Calculations on HgLu2O4 in No. 139 with revPBE+D3(BJ) (remark: doubtful: it includes the strain energy of another functional's geometry) yield an energy of formation of -1.69 eV/atom.
With GGA-PBEsol, we obtain for InGaAlP3 in No. 156 an energy of formation of -0.37 eV/atom.
With GGA-PBEsol, we obtain for WReS4 in No. 187 (remark: doubtful: it includes the strain energy of another functional's geometry) an energy of formation of -0.64 eV/atom.
With GGA-PBEsol, we obtain for Zr2CoCu in No. 6 an energy of formation of -0.25 eV/atom.
With GGA-PBEsol, we obtain for Sr2HfSnO6 in No. 87 (remark: doubtful: it includes the strain energy of another functional's geometry) an energy of formation of -2.87 eV/atom.
Calculations on AlAsO4 in No. 82 with GGA-PBEsol yield an energy of formation of -1.96 eV/atom. Experiment gives AlAsO4 (P3121) a formation enthalpy of -1431.1 kJ/mol (298.15 K).
With rev-vdW-DF2, we obtain for SbB3N4 in Pmm2 an energy of formation of -0.09 eV/atom.
Calculations on GeCTe4 in No. 5 with GGA-PBE yield an energy of formation of 0.52 eV/atom.